First-principles data

Q: What does r2SCAN+rVV10 give for Cr2Se3S (space group P3m1) (at 600 K)?
A: The median speed of heat-carrying phonons along the highest-κ direction is 2.5 km/s and the median lifetime of heat-carrying phonons along the direction of highest thermal conductivity is 14 ps.

Q: What does r2SCAN give for Fr2CaH4 (space group I4/mmm) (at 300 K)?
A: The median heat-carrier speed in the least thermally conductive direction is 0.79 km/s and the κ-weighted median phonon lifetime for transport along the least conductive direction is 40 ps.

Task: estimate the r2SCAN+rVV10 result for AsO2 (space group P-1) (at 300 K).
Answer: median heat-carrier speed in the least thermally conductive direction 1.3 km/s and κ-weighted median phonon lifetime for transport along the least conductive direction 21 ps

Q: What does r2SCAN+rVV10 give for AlBS3 (space group Cmc21, orthorhombic) (at 600 K)?
A: The median heat-carrier speed in the least thermally conductive direction is 2.3 km/s and the κ-weighted median phonon lifetime for transport along the least conductive direction is 70 ps.

Q: What does r2SCAN+rVV10 give for VSbSe3 (space group Pnma, orthorhombic) (at 600 K)?
A: The median heat-carrier speed in the least thermally conductive direction is 1.3 km/s and the κ-weighted median phonon lifetime for transport along the least conductive direction is 15 ps.

Task: estimate the r2SCAN result for RbNdO2 (space group R-3m, rhombohedral) (at 600 K).
Answer: median heat-carrier speed in the least thermally conductive direction 1.7 km/s and κ-weighted median phonon lifetime for transport along the least conductive direction 4.7 ps

Q: What does r2SCAN+rVV10 give for Y4OsBr4 (space group C2/c) (at 300 K)?
A: The median speed of heat-carrying phonons along the highest-κ direction is 1.6 km/s and the median lifetime of heat-carrying phonons along the direction of highest thermal conductivity is 9.3 ps.

Q: What does r2SCAN give for Na2PtO2 (space group Immm, orthorhombic) (at 300 K)?
A: The median speed of heat-carrying phonons along the highest-κ direction is 3.6 km/s and the median lifetime of heat-carrying phonons along the direction of highest thermal conductivity is 16 ps.

Q: What does r2SCAN give for CsSb(PO4)2 (space group P-3, trigonal) (at 300 K)?
A: The median speed of heat-carrying phonons along the highest-κ direction is 1.8 km/s and the median lifetime of heat-carrying phonons along the direction of highest thermal conductivity is 4.2 ps.

Q: What does r2SCAN give for Ba2IrO5 (space group Pnma, orthorhombic) (at 300 K)?
A: The median speed of heat-carrying phonons along the highest-κ direction is 1.7 km/s and the median lifetime of heat-carrying phonons along the direction of highest thermal conductivity is 4.6 ps.

Q: What does r2SCAN+rVV10 give for BiCrSe3 (space group P21/m, monoclinic) (at 600 K)?
A: The median heat-carrier speed in the least thermally conductive direction is 1.1 km/s and the κ-weighted median phonon lifetime for transport along the least conductive direction is 68 ps.

Task: estimate the r2SCAN+U result for lithium manganese orthosilicate (Li2MnSiO4) (space group Pmn21, orthorhombic) (at 300 K).
Answer: median heat-carrier speed in the least thermally conductive direction 2.5 km/s and κ-weighted median phonon lifetime for transport along the least conductive direction 18 ps

Q: What does r2SCAN+rVV10 give for Rb2MnTe2 (space group Ibam, orthorhombic) (at 300 K)?
A: The median heat-carrier speed in the least thermally conductive direction is 0.87 km/s and the κ-weighted median phonon lifetime for transport along the least conductive direction is 6.5 ps.

Task: estimate the r2SCAN result for MgMnMo2N4 (space group P2/c) (at 300 K).
Answer: median speed of heat-carrying phonons along the highest-κ direction 3.3 km/s and median lifetime of heat-carrying phonons along the direction of highest thermal conductivity 7.0 ps

Task: estimate the r2SCAN+rVV10 result for RhOF (space group Pmmn, orthorhombic) (at 300 K).
Answer: median speed of heat-carrying phonons along the highest-κ direction 3.5 km/s and median lifetime of heat-carrying phonons along the direction of highest thermal conductivity 20 ps

Task: estimate the r2SCAN result for ThFeAsN (space group P4/nmm) (at 600 K).
Answer: median speed of heat-carrying phonons along the highest-κ direction 1.8 km/s and median lifetime of heat-carrying phonons along the direction of highest thermal conductivity 9.7 ps

Task: estimate the r2SCAN+rVV10 result for indium sulphide (In2S3) (space group Cmc21, orthorhombic) (at 300 K).
Answer: median speed of heat-carrying phonons along the highest-κ direction 1.8 km/s and median lifetime of heat-carrying phonons along the direction of highest thermal conductivity 22 ps

Q: What does r2SCAN give for LaCuZnP2 (space group P3m1, trigonal) (at 300 K)?
A: The median speed of heat-carrying phonons along the highest-κ direction is 1.9 km/s and the median lifetime of heat-carrying phonons along the direction of highest thermal conductivity is 13 ps.

Q: What does r2SCAN+rVV10 give for tungsten dioxydifluoride (WO2F2) (space group Cmcm, orthorhombic) (at 600 K)?
A: The median speed of heat-carrying phonons along the highest-κ direction is 2.6 km/s and the median lifetime of heat-carrying phonons along the direction of highest thermal conductivity is 0.97 ps.

Task: estimate the r2SCAN+rVV10 result for aluminium selenide (Al2Se3) (space group Imm2, orthorhombic) (at 600 K).
Answer: median speed of heat-carrying phonons along the highest-κ direction 1.8 km/s and median lifetime of heat-carrying phonons along the direction of highest thermal conductivity 7.9 ps

Task: estimate the r2SCAN+rVV10 result for germanium monoselenide (GeSe) (space group R-3m, rhombohedral) (at 300 K).
Answer: median speed of heat-carrying phonons along the highest-κ direction 1.7 km/s and median lifetime of heat-carrying phonons along the direction of highest thermal conductivity 11 ps

Task: estimate the r2SCAN+rVV10 result for Mo2TeSeS2 (space group P3m1, trigonal) (at 300 K).
Answer: median speed of heat-carrying phonons along the highest-κ direction 2.6 km/s and median lifetime of heat-carrying phonons along the direction of highest thermal conductivity 30 ps

Task: estimate the r2SCAN+U result for Cu2NiSnO4 (space group P2/m, monoclinic) (at 300 K).
Answer: median speed of heat-carrying phonons along the highest-κ direction 3.6 km/s and median lifetime of heat-carrying phonons along the direction of highest thermal conductivity 89 ps

Task: estimate the r2SCAN result for Cs2LiAl3F12 (space group R-3m, rhombohedral) (at 300 K).
Answer: median speed of heat-carrying phonons along the highest-κ direction 1.9 km/s and median lifetime of heat-carrying phonons along the direction of highest thermal conductivity 1.1 ps

Q: What does r2SCAN give for BiGaCr2S6 (space group P21/m, monoclinic) (at 300 K)?
A: The median speed of heat-carrying phonons along the highest-κ direction is 1.9 km/s and the median lifetime of heat-carrying phonons along the direction of highest thermal conductivity is 13 ps.

Q: What does r2SCAN+rVV10 give for ZrSeS2 (space group P21/m, monoclinic) (at 600 K)?
A: The median speed of heat-carrying phonons along the highest-κ direction is 2.5 km/s and the median lifetime of heat-carrying phonons along the direction of highest thermal conductivity is 9.8 ps.

Q: What does r2SCAN give for CaV2O6 (space group C2/m) (at 300 K)?
A: The median heat-carrier speed in the least thermally conductive direction is 1.8 km/s and the κ-weighted median phonon lifetime for transport along the least conductive direction is 2.6 ps.

Task: estimate the r2SCAN+rVV10 result for lanthanum triiodide (LaI3) (space group Cmcm, orthorhombic) (at 300 K).
Answer: median heat-carrier speed in the least thermally conductive direction 0.89 km/s and κ-weighted median phonon lifetime for transport along the least conductive direction 27 ps

Task: estimate the r2SCAN result for La3O4Br (space group Cmcm, orthorhombic) (at 300 K).
Answer: median heat-carrier speed in the least thermally conductive direction 1.5 km/s and κ-weighted median phonon lifetime for transport along the least conductive direction 9.5 ps

Task: estimate the r2SCAN+U result for BaCo2(AsO4)2 (space group R-3) (at 300 K).
Answer: median speed of heat-carrying phonons along the highest-κ direction 2.0 km/s and median lifetime of heat-carrying phonons along the direction of highest thermal conductivity 5.6 ps

Q: What does r2SCAN+U give for rhombohedral copper(I) ferrite (at 300 K)?
A: The median speed of heat-carrying phonons along the highest-κ direction is 3.7 km/s and the median lifetime of heat-carrying phonons along the direction of highest thermal conductivity is 17 ps.

Task: estimate the r2SCAN+rVV10 result for In3AsSe3 (space group Cm, monoclinic) (at 300 K).
Answer: median speed of heat-carrying phonons along the highest-κ direction 1.2 km/s and median lifetime of heat-carrying phonons along the direction of highest thermal conductivity 13 ps